Calculated properties

formula, space group, method, calculated lowest direct bandgap [eV]
K2GeI6, I4/m, HSE06, 0.982